Computed values

At the r2SCAN level, NaBH3 (P-1) shows a calculated smallest direct gap of 5.334 eV.

According to r2SCAN, tantalum incorporated on the zirconium sublattice in cubic InZnRhZr (F-43m) (sublattice concentration 1/8) has a lattice constant a of 6.495 Å, a mean distance from the doped site to its 8 nearest neighbours of 2.704 Å and a change in volume per atom of -0.593 %.

According to HSE06, tetragonal RhTa4 (I4/m) has a calculated band gap of 0.00 eV.

At the PBEsol level, tetragonal PtRh4Ti5(101) (P4/mmm) (t_film = 11.4 Å) shows a work function of 4.09 eV.